1. Cd5HgS5Te in P3m1: MACE-MPA-0 (machine-learned potential) c44 12.05 GPa, Poisson's ratio ν_H in the Hill approximation 0.361, speed of sound (longitudinal, polycrystalline) 3.490 km s⁻¹, transverse wave speed c_T in a polycrystalline solid 1.629 km s⁻¹, Debye characteristic temperature from elastic data 179.7 K
2. ordered Mg0.5Hg0.5S0.75Se0.25 in R3m: PET-OMat-S (machine-learned potential) c44 14.57 GPa, Poisson's ratio ν_H in the Hill approximation 0.349, speed of sound (longitudinal, polycrystalline) 3.773 km s⁻¹, transverse wave speed c_T in a polycrystalline solid 1.819 km s⁻¹, Debye characteristic temperature from elastic data 205.9 K
3. ordered Ga0.375Al0.625P0.875As0.125 in R3m: MACE-MPA-0 (machine-learned potential) c44 36.80 GPa, Poisson's ratio ν_H in the Hill approximation 0.296, empirical-model Hv 6.317 GPa, speed of sound (longitudinal, polycrystalline) 6.798 km s⁻¹, transverse wave speed c_T in a polycrystalline solid 3.658 km s⁻¹, Debye characteristic temperature from elastic data 440.0 K
4. YSc2InAs in P4/mmm: SevenNet-0 (machine-learned potential) c44 3.83 GPa, Poisson's ratio ν_H in the Hill approximation 0.374
5. ScRh4Al3 in R-3m, on the lattice of ScRh4Ga3: MACE-MPA-0 (machine-learned potential) c44 76.80 GPa, Poisson's ratio ν_H in the Hill approximation 0.290, speed of sound (longitudinal, polycrystalline) 6.008 km s⁻¹, transverse wave speed c_T in a polycrystalline solid 3.267 km s⁻¹, Debye characteristic temperature from elastic data 444.4 K
6. Au2Ag3 in R-3m: SevenNet-l3i5 (machine-learned potential) c44 17.38 GPa, Poisson's ratio ν_H in the Hill approximation 0.420, speed of sound (longitudinal, polycrystalline) 3.248 km s⁻¹, transverse wave speed c_T in a polycrystalline solid 1.204 km s⁻¹, Debye characteristic temperature from elastic data 155.2 K
7. Cd5Hg2Te7 in R3m: MACE-MPA-0 (machine-learned potential) c44 10.62 GPa, Poisson's ratio ν_H in the Hill approximation 0.336, speed of sound (longitudinal, polycrystalline) 2.915 km s⁻¹, transverse wave speed c_T in a polycrystalline solid 1.448 km s⁻¹, Debye characteristic temperature from elastic data 145.3 K
8. B5AlN4P2 in R3: PET-OMAD-S (machine-learned potential) c44 104.7 GPa, Poisson's ratio ν_H in the Hill approximation 0.186, speed of sound (longitudinal, polycrystalline) 10.55 km s⁻¹, transverse wave speed c_T in a polycrystalline solid 6.552 km s⁻¹, Debye characteristic temperature from elastic data 1038 K
9. Pd12AuGe3 in P4/mmm: PET-OMat-S (machine-learned potential) c44 55.61 GPa, Poisson's ratio ν_H in the Hill approximation 0.381, speed of sound (longitudinal, polycrystalline) 4.248 km s⁻¹, transverse wave speed c_T in a polycrystalline solid 1.863 km s⁻¹, Debye characteristic temperature from elastic data 251.7 K
10. FeNi5 in P-62m: PET-OMat-S (machine-learned potential) c44 69.14 GPa, Poisson's ratio ν_H in the Hill approximation 0.295, speed of sound (longitudinal, polycrystalline) 5.757 km s⁻¹, transverse wave speed c_T in a polycrystalline solid 3.105 km s⁻¹, Debye characteristic temperature from elastic data 465.1 K
11. Ba3La6CoNi2 in P-31m: MACE-MPA-0 (machine-learned potential) c44 3.76 GPa, Poisson's ratio ν_H in the Hill approximation 0.400, speed of sound (longitudinal, polycrystalline) 2.093 km s⁻¹, transverse wave speed c_T in a polycrystalline solid 0.853 km s⁻¹, Debye characteristic temperature from elastic data 86.05 K
12. Ti3NbRu3Co in P4mm: DFT (PBEsol) c44 82.24 GPa, Poisson's ratio ν_H in the Hill approximation 0.323, speed of sound (longitudinal, polycrystalline) 6.232 km s⁻¹, transverse wave speed c_T in a polycrystalline solid 3.189 km s⁻¹, Debye characteristic temperature from elastic data 440.0 K
13. Rb5AuO2Se in P4/mmm: MACE-MPA-0 (machine-learned potential) c44 7.09 GPa, Poisson's ratio ν_H in the Hill approximation 0.290, speed of sound (longitudinal, polycrystalline) 3.004 km s⁻¹, transverse wave speed c_T in a polycrystalline solid 1.633 km s⁻¹, Debye characteristic temperature from elastic data 169.1 K
14. Ta2IrAl3 in P63/mmc: PET-MAD-S 1.6 (machine-learned potential) c44 94.46 GPa, Poisson's ratio ν_H in the Hill approximation 0.251, speed of sound (longitudinal, polycrystalline) 5.099 km s⁻¹, transverse wave speed c_T in a polycrystalline solid 2.939 km s⁻¹, Debye characteristic temperature from elastic data 391.2 K
15. B7N2P5 in I-4m2: PET-OMat-S (machine-learned potential) c44 166.6 GPa, Poisson's ratio ν_H in the Hill approximation 0.152, empirical-model Hv 25.02 GPa, speed of sound (longitudinal, polycrystalline) 11.48 km s⁻¹, transverse wave speed c_T in a polycrystalline solid 7.359 km s⁻¹, Debye characteristic temperature from elastic data 1116 K
16. Zr4NbN5 in R-3m: PET-OMat-S (machine-learned potential) c44 165.2 GPa, Poisson's ratio ν_H in the Hill approximation 0.283, speed of sound (longitudinal, polycrystalline) 7.510 km s⁻¹, transverse wave speed c_T in a polycrystalline solid 4.134 km s⁻¹, Debye characteristic temperature from elastic data 600.9 K